At the optB88-vdW on rev-vdW-DF2 geometries level, an ordered monolayer of the thiol C6HF5S (R-SH → RS* + H*, R = pentafluorophenyl, H* on a surface anion) on unpassivated (110) face of rutile-structured SnO2 (1.86 molecules per nm², 2 per cell) (remark: this kind of calculation missed its lab check; sensitive to the slab's thickness; such changes were mostly too negative) shows a change in work function on coating (the step in the vacuum level, with no band bending) of -0.73 eV.